Calculated properties

Crystal; Symmetry; Functional; Result
ordered AlP0.5As0.5; P-4m2, No. 115; DFT-PBE; hole mass (harmonic mean over directions) 0.281 m_e
ordered Sc0.5In0.5N; P4/mmm, No. 123; DFT-PBEsol; "hole mass (harmonic mean over directions) 0.506 m_e; shear modulus (Hill average) 121.1 GPa; Young's modulus (Hill average) 300.9 GPa; elastic constant C11 383.7 GPa; elastic constant C12 82.60 GPa"